Simulation summary

Task: estimate the r2SCAN result for Na2YBiTe3Se (Pm) (ε_biax = -1% in the (010) plane).
Answer: a 7.572 Å, b-axis length 4.389 Å, c lattice constant 7.758 Å, ρ 5.482 g/cm^3, mean nearest-neighbor separation 3.019 Å and shortest bond length from Bi to its first coordination sphere 3.028 Å

Q: What does TM give for iridium monoboride (Pnma)?
A: The V/N is 10.8 A^3/atom.

Q: What does HSE06 give for CdHgZn2Te4 (Cm) (uniaxial ε_[100] = +2%, ε⊥ = 0)?
A: The mean nearest-neighbor separation is 2.724 Å, the shortest bond length from Cd to its first coordination sphere is 2.831 Å and the distance from Cd to its farthest first-shell neighbor is 2.863 Å.

Task: estimate the HSE06 result for Rb2AuH5 (I4mm).
Answer: theoretical VBM–CBM gap 2.58 eV

Task: estimate the PET-OMat-S (machine-learned potential) result for ZrPd2Au (I4/mmm) (remark: without LO-TO splitting).
Answer: top zone-centre optical mode 170 1/cm

Q: What does r2SCANh give for CsKS (F-43m)?
A: The theoretical Eg (direct) is 3.395 eV.

Task: estimate the r2SCAN+SOC result for BaCaAg2As2 (P-3m1) (ε_biax = -1% in the (11-20) plane).
Answer: V/N 24.5 A^3/atom

Task: estimate the PET-OMat-S (machine-learned potential) result for SrTiPt2 (Cmmm).
Answer: frequency of the highest optical mode at Γ in the computed cell 235.3 1/cm

Q: What does PBEsol+DMFT give for Pd3Al (P63/mmc) (lattice fixed to that of Ag3Al)?
A: The maximum PM-phase persistent d-shell moment is 0.018 Bohr magnetons, the instantaneous d-shell moment (maximum over sites) is 0.676 Bohr magnetons and the quasiparticle mass renormalization is 1.041.

Task: estimate the rVV10 result for V3PtN (Pm-3m).
Answer: lowest zone-center optical phonon frequency (negative if imaginary) 145.5 1/cm

Task: estimate the LDA result for ordered Ta0.5Nb2.5Co (I4/mmm).
Answer: V/N 15.4 A^3/atom

Q: What does HSE06 give for Li2InGaSe2Te2 (C2)?
A: The theoretical Eg (direct) is 2.531 eV.